HSE predicts that CoNi5 (space group P-62m) (remark: doubtful: the run may have ended in a false, metastable or unconverged electronic or spin state) has a lowest optical phonon at the zone centre (negative if imaginary) of -216.6 cm⁻¹. r²SCAN gives Cu3AgCl4 (space group I-42m) a volume of 21 Å³ per atom. HSE predicts that NbMoSeTe3 (space group P3m1) has a density of states within about 0.2 eV of the Fermi level of 0.136 states/eV per atom, a spin polarisation near the Fermi level of -60.60 % and a largest spin moment on one atom of 0.602 μB. PET-OMat-S (machine-learned potential) gives Rh2In3 (space group P-3m1) (remark: without LO-TO splitting) a top optical phonon of 186 cm⁻¹. r²SCAN gives CdZn3S4 (space group P3m1) a lowest optical phonon at the zone centre (negative if imaginary) of 42.02 cm⁻¹, a mean lattice thermal conductivity at 300 K of 10.72 W/(m K), a lattice thermal conductivity across the c axis at 300 K of 12.08 W/(m K), a lattice thermal conductivity along the c axis at 300 K of 8.014 W/(m K) and a mean lattice thermal conductivity at 300 K with a single isotope of each element of 11.27 W/(m K). GGA-PBEsol gives ZrRu2Sn (space group Fm-3m) (biaxial ε_∥ = -1%, (001) plane) a theoretical band gap of 0.0 eV. r2SCAN0 gives GaAl2N3 (space group P63mc) a volume of 11 Å³ per atom. vdW-DF2 gives ZrTiAu (space group Imma) a theoretical band gap of 0.0 eV. rev-vdW-DF2 gives LiCu3 (space group Pm-3m) (sheared by +3.6% between the [110] and [001] axes) a lowest optical phonon at the zone centre (negative if imaginary) of 161.7 cm⁻¹. CAM-B3LYP predicts that stannite Cu2ZnGeSe4 (space group I-42m) (+3.6% shear strain between [001] and [100]) has a theoretical band gap of 3.4 eV. Experimentally, unstrained Cu2ZnGeSe4 (phase not stated) has a band gap of 1.57 eV (300 K, direct, average or recommended value). GGA-PBEsol predicts that HgAlTeBr (space group P3m1) has a mean electron mass of 0.30 electron masses. r²SCAN predicts that Na2SnGeCl6 (space group R3) has a mean electronic relative permittivity of 2.820, a long-wavelength refractive index (mean over directions) of 1.679 and a birefringence (extraordinary less ordinary index) of -0.023. r²SCAN gives NaBaAgSnTe3S (space group P1) a hole mass (harmonic mean over directions) of 1.022 m_e and a highest zone-centre vibration of the computed cell of 324.5 cm⁻¹. HSE predicts that Ag2LaSi2 (space group P4/mmm) has a theoretical band gap of 0.0 eV. vdW-DF2 predicts that Au2CuSbSe4 (space group I-42m) has a density of states within about 0.4 eV of the Fermi level of 0.703 states/eV per atom. OFR2 predicts that TiRuPt (space group P63/mmc) has a density of states within about 0.2 eV of the Fermi level of 0.621 states/eV per atom. HSE predicts that Ca3Ga6BiSb2 (space group C2/m) has a volume of 24 Å³ per atom. PET-OMat-S (machine-learned potential) predicts that TiAlN2 (space group I41/amd) (remark: without LO-TO splitting) has a top optical phonon of 655 cm⁻¹. rVV10 gives Sn3GeSe4 (space group Pm) (-1.5% uniaxial strain parallel to [010]) a theoretical smallest direct gap of 0.873 eV. SOGGA gives CdB2C2 (space group Pnnm) a theoretical band gap of 0.0 eV. GGA-PBEsol predicts that Ba2CN2F2 (space group P-3m1) has a shear modulus (Hill average) of 10.76 GPa, a Young's modulus (Hill average) of 30.34 GPa, an elastic constant C11 of 83.11 GPa, an elastic constant C12 of 40.11 GPa and an elastic constant C13 of 42.97 GPa. MS1 gives ScTiFe4 (space group F-43m) (remark: doubtful) a net moment of 1.1 μB per atom. r²SCAN gives VZn3Cu2 (space group P4/mmm) a resistivity from phonons at 300 K (in the basal plane) of 9.444 μΩ cm, a resistivity from phonons at 300 K (along c) of 17.56 μΩ cm and an electrons' mean free path at 300 K of 10.47 nm. GGA-PBEsol predicts that B2PSb (space group I-42d) (remark: without LO-TO splitting) has a top optical phonon of 760 cm⁻¹.